Computed values

## ζ-V4C3, (11-20) surface plane, film 7.2 angstroms in thickness
PBEsol results
surface formation energy: 3.59 J m⁻²

## D022 Ni3Ta [I4/mmm, no. 139], (100) surface plane, film 5.4 angstroms in thickness
HSE06 results
DOS within ~0.2 eV of EF: 0.561 states/eV per atom

## orthorhombic GeSi11 [C222, no. 21], neutral Si-site vacancy (V_Si) (site 1 of 5), Ge-rich environment, 24 atoms per supercell
r2SCAN results
ΔEf: 3.73 eV

## rhombohedral RuFrF6 [R-3m, no. 166]
LDA results
largest single-site spin moment (m_max): 2.026 μB

## orthorhombic VWO4 [Pmn2_1, no. 31], (100) surface plane, film 7.0 angstroms in thickness
r2SCAN+rVV10 results
net magnetic moment μ: 0.37 Bohr magnetons per atom

## monoclinic Hg2Ge2PAs3 [C2, no. 5], As-site S (S_As) (site 2 of 2), 8.33% S doping
HSE06 results
calculated highest occupied to lowest unoccupied eigenvalue gap: 0.000 eV

## rhombohedral Si4C [R-3m, no. 166]
MEAM (force field) results
volume per atom: 16.2 A^3/atom

## IrPtSn4 [P4/mmm], (101) surface, 7.4 Å film
r2SCAN+rVV10 results
DOS within ~0.2 eV of EF: 0.340 states/eV per atom

## hexagonal Ga2Ti6P [P-62m, no. 189], Ga-site Ge (Ge_Ga), substituted fraction x = 1/6
optB86b-vdW results
remark: doubtful: it includes the strain energy of another functional's geometry
ΔE_sub: -0.86 eV

## tetragonal Zn4Ag [I4/mmm, no. 139], (101) surface plane, film 8.2 angstroms in thickness
GAM results
DOS within ~0.2 eV of EF: 0.360 states/eV per atom

## Ti3Rh [Cmcm], (001) surface, 17.5 Å film
rVV10 results
DOS within ~0.2 eV of EF: 1.162 states/eV per atom

## cubic Sn4Fe4Os3RuZr4 [P-43m, no. 215]
HSE06 results
calculated electronic band gap: 1.23 eV

## AgIn2SbTe2 [I-4m2]
BEEF-vdW results
bulk modulus B: 33 GPa

## tetragonal SnTiLaO6 [I-4, no. 82]
LDA+U results
remark: doubtful: the cell and its end members may not have kept one structure
LaTi2O6–LaSn2O6 mixing energy (I-42m endmembers as reference): 4.487 meV/atom

## CaI2, I-site Se (Se_I) in a sheet, substituted fraction x = 1/24
r2SCAN+rVV10 results
calculated max. energy gap near EF: 3.225 eV
calculated highest occupied to lowest unoccupied eigenvalue gap: 1.032 eV

## tetragonal Ni2PdCo [I-4m2, no. 119], (100) surface plane, film 5.4 angstroms in thickness
PBEsol results
workfunction: 4.90 eV